Calculated properties

When ScHf3C4 (P2/c) is calculated with r2SCAN, the CIE L* is 73, the color coordinate a* is 2, the CIE 1976 b* coordinate is 8 and the CIELAB chroma is 8.
We ran r²SCAN shifted to the HSE06 gap on SrMgRu2O8 (P-3m1) and found that its computed onset–gap separation (E_onset − E_gap) is 0.12 eV, its direct absorption edge (α = 10 μm⁻¹) is 2.76 eV, its direct optical absorption coefficient α at λ = 589 nm is 0.00 per μm and its maximum theoretical PV efficiency for a 0.5-micrometer-thick absorber (direct absorption only) is 11.1 %.
When ZnVO3F (P21/m) is calculated with r2SCAN, the NN V–O separation is 1.62 Å, the NN Zn–O separation is 1.97 Å and the NN Zn–F separation is 2.07 Å.
When NiZn₄ (#87) is calculated with r2SCAN, the Zn quadrupolar coupling constant CQ (absolute value) is 8.00 MHz and the maximum zinc nuclear quadrupole resonance (NQR) frequency is 2.14 MHz.
We ran r2SCAN on Ti₄NiN₂ (#63) and found that its imaginary part of the dielectric constant due to interband transitions at 3 eV is 16 and its imaginary part of the dielectric constant due to interband transitions at 5 eV is 8.6.
When CrPaCl₆ (#12) is calculated with r²SCAN+U+rVV10, the E_hull is 41 meV per atom, the ρ is 3.82 g/cm³ and the formation enthalpy with spin-orbit coupling is -1.841 eV atom⁻¹.
We ran r2SCAN on La₂MgAl₃ (#194) and found that its K0 is 62 GPa.
We ran r2SCAN on ordered Mg₇Ga₀.₅Al₀.₅ (#187) and found that its E_f is -0.01 eV atom⁻¹.
We ran r2SCAN on Pd₂Pt₉Sb (#123) and found that its average volume per atom is 15.6 Å³ per atom.
We ran r2SCAN on Sc₂MoNi₉ (#123) and found that its DOS(EF) is 0.32 per eV per atom.
We ran r2SCAN on NaCaBiF₆ (#143) and found that its EFG Vzz (Na) is 1.41 ×10²¹ V/m², its asymmetry parameter of the electric field gradient at Na is 0.00, its Na quadrupolar coupling constant CQ (absolute value) is 3.54 MHz, its maximum sodium nuclear quadrupole resonance (NQR) frequency is 1.77 MHz, its EFG Vzz (Ca) is -0.46 ×10²¹ V/m² and its asymmetry parameter of the electric field gradient at Ca is 0.00.
We ran r2SCAN on Hf₃Ni (#63) and found that its average Hf Bader charge is 0.63 e and its average Ni Bader charge is -1.90 e.